[HSE03] Pb₄S₃Se (space group R3̄m, no. 166): theoretical VBM–CBM gap = 0.60 eV
[AM05] wurtzite boron monophosphide (space group P6₃mc, no. 186), (101̄0)-oriented surface, 5.5 Å thin film: ionization energy = 5.26 eV